hexagonal CaPt5 (P6/mmm), (11-20) in-plane biaxial strain of +2%, no out-of-plane cell relaxation; LDA; electronic density of states near the Fermi level (within about 0.2 eV) 0.621 states/eV per atom
gamma-SnF2; PBE (remark: doubtful: it includes the strain energy of another functional's geometry); relative energy vs. the P212121 polymorph -2.27 meV atom⁻¹
tetragonal KLaSn2O6 (P4/mmm), +1% [001] uniaxial strain; PBEsol; electron effective mass 0.20 m₀
trigonal MgZnO2 (P3m1); r2SCAN+D3(BJ) (remark: doubtful: it includes the strain energy of another functional's geometry); enthalpy of formation -2.32 eV atom⁻¹